DFT results

| Compound | Space group | Theory | net spin moment [μB per atom] |
|---|---|---|---|
| Bi2NiPd | Amm2, orthorhombic | DFT-PBE | 0.00 |